DFT results

Compound; Symmetry; Method; Result
LiNbRuSn; F-43m, no. 216; r²SCAN; "formation energy relative to the convex hull 0.0 meV atom⁻¹; cohesive energy 4.83 eV/atom; density 8.47 g cm⁻³; ΔE_f with SOC -0.433 eV/atom"
Sr2MnTiO6; P4/mmm, no. 123; r2SCAN+U; "formation energy relative to the convex hull 21 meV atom⁻¹; density 5.42 g cm⁻³"